First-principles data

NiCu<sub>2</sub>Al<sub>3</sub> in P4/mmm, #123 by r2SCAN → hyperbolic bandwidth 0.00 eV, mean imaginary dielectric constant ε₂ due to interband transitions at wavelengths of 800 to 2500 nm 23
Ba2La2MgTi3O12 in P-3 by r2SCAN → basal-plane hole effective mass 3.8 m₀, hole effective mass along the c axis 7.5 m₀